Calculated properties

Compound & Symmetry & System & Functional & Workfunction [eV] \\
\hline
V2O(PO4) & I41/amd & (102) surface & DFT (r2SCAN) & 4.32 \\
AuCu3-type YIn3 (2 1 1) surface & - & - & DFT (r2SCAN) & 3.80 \\
FePd7 & I4/mmm & (116) surface & DFT (r2SCAN) & 4.91 \\
CuSb & P63/mmc & (11-21) surface & DFT (r2SCAN) & 4.53 \\
anti-ThCr2Si2-type Ce2BiO2 (1 0 1) surface & I4/mmm, No. 139 & - & r2SCAN+rVV10 & 3.35 \\
Co14Au & P42/mnm & (101) surface & DFT (r2SCAN) & 4.61 \\
Fe2CuGe2 (0 1 2) surface & Pmma, No. 51 & - & DFT (r2SCAN) & 4.65 \\
Sc3PN (0 2 3) surface & Cmcm, No. 63 & - & r2SCAN+rVV10 & 3.39 \\
PdIn2 & Fm-3m & (211) surface & r2SCAN+rVV10 & 4.10 \\
Y4In2O (0 1 0) surface & P2_1/m, No. 11 & - & r2SCAN+rVV10 & 2.76 \\
Sc3Zr2Si3 (10-12) surface & P6_3/mcm, No. 193 & - & DFT (r2SCAN) & 3.79 \\
Sr2IrO4 (0 0 1) surface & I4/mmm, No. 139 & - & DFT (r2SCAN) & 2.56 \\
WPd7 & I4/mmm & (114) surface & DFT (PBEsol) & 5.17 \\
Hf3Ta2Ge3 (10-12) surface & P6_3/mcm, No. 193 & - & DFT (r2SCAN) & 4.14 \\
MnFeCo2 (2 2 1) surface & P4/mmm, No. 123 & - & DFT (r2SCAN) & 4.15 \\
Ta2CN & P4/mmm & (110) surface & DFT (r2SCAN) & 3.53 \\
BaRhSn4 (1 3 0) surface & Cmcm, No. 63 & - & RPBE & 3.83 \\
Th2ScGa2 (2 1 1) surface & P4/mbm, No. 127 & - & DFT (r2SCAN) & 3.40 \\
Li8Cd (3 0 1) surface & I4/mmm, No. 139 & - & DFT (r2SCAN) & 3.37 \\
LiMg2Ag2 (1 5 0) surface & Cmcm, No. 63 & - & DFT (r2SCAN) & 3.70 \\
TlCu4Te3 & P4/mmm & (001) surface & DFT (r2SCAN) & 3.43 \\
Hf6CN2 (10-10) surface & P-31m, No. 162 & - & DFT (PBEsol) & 3.23 \\
BaAuSn3 (1 1 0) surface & I4mm, No. 107 & - & DFT (r2SCAN) & 3.51 \\
ScZr2N3 (1 0 5) surface & Immm, No. 71 & - & DFT (r2SCAN) & 2.01 \\